First-principles data

A sheet of Al2SeS (P63mc) (1 layer) was studied in PBE+D3(BJ), where its calculated smallest direct gap equals 2.700 eV.
As measured, the (110) surface of InAs (F-43m) has a surface energy of 0.43 J/m² (single crystal, (110) face, indentation). Within RPBE, the (110) surface of ZB InAs (6.6 Å film) (remark: doubtful: it includes the strain energy of another functional's geometry) is found to have a surface energy of 0.4 J/m².
The (001) surface of Li2MnCoAs2 (P-4m2) (12.4 Å film) was studied in LDA (remark: doubtful: it includes the strain energy of another functional's geometry), where its surface energy equals 0.4 J/m².
Within vdW-DF2, a sheet of TaS2 (R-3m) (2 layers) is found to have a cleavage energy of 0.3 J/m².
Within PBE, a neutral Cd-site vacancy in spinel CdGa2O4 (28-atom cell, from the pure elements) is found to have a formation energy of 5.1 eV.
Within r2SCAN, the (010) surface of Hf2ZrTiN4 (C2/m) (7.9 Å film) is found to have a calculated band gap of 0.0 eV.
Within LDA, PbS2 (I4/mcm) is found to have a calculated gap between filled and empty levels of 0.000 eV.
In experiments on GaAs (F-43m), the bulk modulus is 75.5 GPa (zincblende, 300 K). zinc-blende GaAs (F-43m) was studied in PBE+D3(BJ), where its bulk modulus equals 70 GPa.
Within PBEsol, Nb at the Ti position (site 1 of 2) in HfTi3O8 (C222) (1 in 9) (remark: doubtful) is found to have a net spin moment of the cell of 0.333 μB and a largest spin moment on one atom of 0.043 μB.
Within PBEsol, the (11-20) surface of Al2O3 (R-3) (9.6 Å film) is found to have an ionization energy of 7.3 eV.
Within r²SCAN+D3(BJ), ScSbSeTe2 (R3m) is found to have a hole mass (harmonic mean over directions) of 0.540 m_e.
Experiment gives Ag (Fm-3m) a work function of 4.3 eV (bulk). The (10-10) surface of hcp Ag (9.9 Å film) was studied in r2SCAN, where its work function equals 4.4 eV.